Within DFT (LDA), ScIn3O6 (R3, #146) (uniaxial [11-20] strain of +1%) is found to have a mean transverse strain of -0.360 %.
Within DFT-PBEsol, HfNbSi2C4 (P3m1) (-1.5% uniaxial strain along [0001]) is found to have a mean transverse strain of 0.470 %.
RuCoAl2 (P4/mmm, #123) (uniaxial [110] strain of -1%) was studied in DFT-PBEsol, where its mean transverse strain equals 0.292 %.
Within DFT-PBE, wurtzite ZnO (P63mc, #186) (uniaxial [0001] strain of -2%) is found to have a mean transverse strain of 0.643 %.
InGaAlN3 (P3m1, #156) (uniaxial [11-20] strain of +3.6%) was studied in DFT-PBEsol, where its mean transverse strain equals -0.965 %.
Within DFT-PBE, 6H-ZnS (uniaxial [0001] strain of -1.5%) is found to have a mean transverse strain of 0.354 %.
Within DFT-r2SCAN, BaSrHf2O6 (P4/mmm, #123) (uniaxial [001] strain of -1%) is found to have a mean transverse strain of 0.194 %.
CdHgTe2 (R3m, #160) (uniaxial [0001] strain of +4.5%) was studied in DFT-PBEsol, where its mean transverse strain equals -1.228 %.
Within DFT-PBEsol, 4H diamond (C) (uniaxial [0001] strain of -0.8%) is found to have a mean transverse strain of 0.027 %.
BaCuP (P63/mmc, #194) (uniaxial [0001] strain of +0.5%) was studied in DFT (LDA), where its mean transverse strain equals -0.139 %.
hexagonal diamond Si (uniaxial [1-100] strain of +1.2%) was studied in DFT-PBEsol, where its mean transverse strain equals -0.233 %.
Within DFT-r2SCAN, stannite Cu2HgSiTe4 (I-42m, #121) (uniaxial [110] strain of +0.75%) is found to have a mean transverse strain of -0.229 %.
Pd5NiTe6 (P-3m1) (-0.75% uniaxial strain along [0001]) was studied in DFT-PBE, where its mean transverse strain equals 0.241 %.
Within DFT-PBEsol, ScBi2FeO6 (R3, #146) (uniaxial [0001] strain of +1.5%) (remark: not the ground state) is found to have a mean transverse strain of -0.248 %.
Within PBE+D3(BJ), Hf2TaS5Se (P3m1) (+1% uniaxial strain along [1-100]) is found to have a mean transverse strain of -0.172 %.
Within DFT-PBE, Ga5AlN6 (P31m) (+2% uniaxial strain along [11-20]) is found to have a mean transverse strain of -0.447 %.